Compound	Symmetry	System	Method	Remark	Result
ordered Ge$_{3}$Sn$_{0.5}$Si$_{1.5}$C$_{3}$	Pm, monoclinic	(001) biaxial strain, ε = -1%	r2SCAN	-	energy relative to the unstrained cell 3.471 meV/atom; mean in-plane stress, positive in tension -3.855 GPa
Pt2Mo-type VNi$_{2}$	-	under +1.5% shear between [010] and [100]	MACE-MPA-0 (machine-learned potential)	-	energy relative to the unstrained cell 0.989 meV/atom; shear stress 1.828 GPa
GeSi7	R-3m	+0.8% biaxial strain in the (0001) plane	SevenNet-l3i5 (machine-learned potential)	-	energy relative to the unstrained cell 1.071 meV/atom; mean in-plane stress, positive in tension 0.903 GPa
hexagonal Ge$_{2}$Sb$_{2}$Te$_{5}$	P$\bar{3}$m1, trigonal	under +4.5% shear between [1$\bar{1}$00] and [0001]	r2SCAN+rVV10	-	energy relative to the unstrained cell 3.507 meV/atom; shear stress 0.569 GPa
TiFe4In	F-43m	+1.6% biaxial strain in the (111) plane	LDA	doubtful	energy relative to the unstrained cell 6.903 meV/atom; mean in-plane stress, positive in tension 5.541 GPa
ordered ScTe$_{0.5}$S$_{0.5}$	R3m, rhombohedral	(10$\bar{1}$0) biaxial strain, ε = -1%	PET-OMat-S (machine-learned potential)	-	energy relative to the unstrained cell 2.165 meV/atom; mean in-plane stress, positive in tension -1.669 GPa
MgHg$_{2}$S$_{3}$	Cc, monoclinic	[010] axis strained uniaxially by +1.2%	r2SCAN	-	energy relative to the unstrained cell 0.517 meV/atom; uniaxial stress, positive in tension 0.585 GPa
InSH	Pm	+1% uniaxial strain along [001]	rev-vdW-DF2	-	energy relative to the unstrained cell 0.295 meV/atom; uniaxial stress, positive in tension 0.499 GPa
RuNi$_{5}$	Amm2, orthorhombic	+3.6% biaxial strain in (010), no Poisson relaxation	MACE-MPA-0 (machine-learned potential)	-	energy relative to the unstrained cell 40.85 meV/atom; mean in-plane stress, positive in tension 14.34 GPa
AgAuCl$_{4}$	C2/m, monoclinic	+4.5% strain along the [001] axis, no transverse cell relaxation	PET-OMAD-S+D3(BJ) (machine-learned potential)	-	energy relative to the unstrained cell 7.020 meV/atom; uniaxial stress, positive in tension 1.876 GPa
ordered ZnSe$_{0.125}$Te$_{0.875}$	Pmm2, orthorhombic	under +2.4% shear between [100] and [001]	PET-OMat-S (machine-learned potential)	-	energy relative to the unstrained cell 1.493 meV/atom; shear stress 0.695 GPa
ordered Ga$_{0.2}$In$_{0.6}$Al$_{0.2}$N	R3m, rhombohedral	[11$\bar{2}$0] axis strained uniaxially by -0.75%	PBEsol	-	energy relative to the unstrained cell 0.433 meV/atom; uniaxial stress, positive in tension -1.364 GPa
Ag$_{2}$Te$_{2}$S	C2/m, monoclinic	[010] axis strained uniaxially by +3%	PET-OMat-S (machine-learned potential)	-	energy relative to the unstrained cell 2.248 meV/atom; uniaxial stress, positive in tension 0.816 GPa
orthorhombic WP	-	[010] axis strained uniaxially by -0.75%	PET-OMAD-S (machine-learned potential)	-	energy relative to the unstrained cell 0.505 meV/atom; uniaxial stress, positive in tension -1.515 GPa
Hf$_{4}$AlC$_{3}$	P6$_{3}$/mmc, hexagonal	(11$\bar{2}$0) biaxial strain, ε = -0.5%	MACE-MPA-0 (machine-learned potential)	-	energy relative to the unstrained cell 0.976 meV/atom; mean in-plane stress, positive in tension -2.139 GPa
ordered Cd$_{0.8}$Zn$_{0.2}$S	I$\bar{4}$m2, tetragonal	(001) biaxial strain, ε = -0.8%	PET-MAD-S 1.6 (machine-learned potential)	-	energy relative to the unstrained cell 0.516 meV/atom; mean in-plane stress, positive in tension -0.432 GPa